Computed values

Formula; Case; Functional; Remark; E_seg, energy with the dopant at the segregated site minus that with it at the film center [eV per Ta]
free-standing Hf0.5Zr0.5O2 slab (parent phase: polar orthorhombic Pca21, orientation: (001), cation layers: 6); polar axis c, Hf and Zr in alternate planes, 1×2 cell, with 2 × (OH⁻ added on the positive face and H⁺ added on the negative face), doped with 1 Ta for Hf and 1 N for O per 53 Å² cell, dopants in the outermost cation layer at the polarization's positive face; LDA on r2SCAN+rVV10 geometries; "the same calculation in r2SCAN+rVV10 missed its lab check; includes a lasting rearrangement of the host"; -1.216